WC run on NbHf₄C₅ in R-3m, No. 166 (remark: doubtful: it includes the strain energy of another functional's geometry) finished: formation enthalpy = -1.01 eV per atom
GGA-PBEsol run on ordered Sn₀.₂₅Ge₀.₇₅O₂ in Immm, No. 71, -2.4% [010] uniaxial strain finished: harmonic mean of the directional hole effective masses = 1.301 m0, energy relative to the unstrained structure = 7.468 meV/atom, tension-positive uniaxial stress = -9.576 GPa
GGA-PBEsol run on NiMnF₄ in Cmmm, No. 65 finished: crystal density = 4.462 g/cc, average nearest-neighbor distance = 2.017 Å, cell parameter a = 6.672 Å, cell parameter along the b axis = 6.722 Å, lattice parameter c = 3.147 Å, ⟨dNN⟩ (Ni site, 6-fold coordination) = 2.021 Å
WC run on B2 RhAl in Pm-3m, at 3 GPa finished: calculated bandgap = 0.00 eV
GGA-PBE run on ordered In₀.₇₅Al₀.₂₅As in Cc, No. 9 finished: total energy with respect to the Cm configuration with 42% unlike-atom pairs = 0.051 meV/atom
DFT-LDA run on ordered CdS₀.₆₂₅Se₀.₃₇₅ in Pm, No. 6, +1% [001] uniaxial strain finished: energy relative to the unstrained structure = 0.350 meV/atom, tension-positive uniaxial stress = 0.510 GPa
GGA-PBE run on Pb₂Y₂O₇ in Fd-3m, No. 227 finished: average volume per atom = 14.4 Å³ per atom
GGA-PBEsol run on PtHfS₄ in P2/m, No. 10, +0.8% biaxial strain parallel to (001) finished: calculated bandgap = 0.57 eV